Calculations on intact adsorbed pyridine on hydroxylated anatase TiO2(001) surface (4.7 terminal OH/nm²) (at a coverage of 0.78/nm²) with r²SCAN on r²SCAN+rVV10 geometries (remark: the real surface's full reconstruction is left out) yield an adsorption-induced vacuum level shift ΔE_vac (relative to the surface without adsorbate) of -0.87 eV. Calculations on the adsorbed product of the step SiCl3* → SiCl2* + Cl* (earlier: Si2Cl6 dissociates at its bond to SiCl3; SiCl3 = trichlorosilyl) on bare Si(100), with buckled dimers (p(2×2)) (coverage 0.85 per nm²) with r²SCAN on r²SCAN+rVV10 geometries (remark: the product may have lower forms) yield an adsorption-induced vacuum level shift ΔE_vac (relative to the surface without adsorbate) of 0.24 eV. With r²SCAN on r²SCAN+rVV10 geometries, we obtain for reacted acetylacetone (enol) (split into C5H7O2 (on Si) and H (on N)) on bare β-Si3N4(10-10) (coverage 0.76 per nm²) (remark: other products may be lower) an adsorption-induced vacuum level shift ΔE_vac (relative to the surface without adsorbate) of -1.55 eV. Calculations on intact adsorbed TiI4 on hydroxylated monoclinic HfO2(-111), with 2.3 terminal OH and 2.3 bridging OH per nm² (coverage 0.76 per nm²) with r²SCAN on r²SCAN+rVV10 geometries (remark: a bond of the surface opens) yield an adsorption-induced vacuum level shift ΔE_vac (relative to the surface without adsorbate) of 0.42 eV. With r²SCAN on r²SCAN+rVV10 geometries, we obtain for reacted O3 (split into HO2 (with H from the slab, on S) and HOS (with SH from the slab, on Zn)) on zinc-blende ZnS(110) with one H2S per top-layer Zn, one third dissociated to SH + H (at a coverage of 0.82/nm²) (remark: the surface is metastable, as it has a lower form; other products may be lower) an adsorption-induced vacuum level shift ΔE_vac (relative to the surface without adsorbate) of 0.24 eV. Calculations on reacted SiMe3Cl (split into C3H9Si (on Cu and O) and Cl (on Cu)) on clean (111)-oriented Cu2O surface (at a coverage of 0.81/nm²) with r²SCAN on r²SCAN+rVV10 geometries (remark: another termination may be more stable; the surface is metastable, as it has a lower form; includes a rearrangement of the slab; other products may be lower) yield an adsorption-induced vacuum level shift ΔE_vac (relative to the surface without adsorbate) of -0.51 eV. Calculations on the adsorbed product of the step HfCl4 → HfCl3* + Cl* on bare α-quartz SiO2(0001), closed by siloxane bridges (at a coverage of 0.70/nm²) with r²SCAN on r²SCAN+rVV10 geometries (remark: the product may have lower forms) yield an adsorption-induced vacuum level shift ΔE_vac (relative to the surface without adsorbate) of 0.66 eV.